With PBE+U, we obtain for VBiCoO₅ (P1̄, #2) an atomic volume of 14.3 Å^3/atom.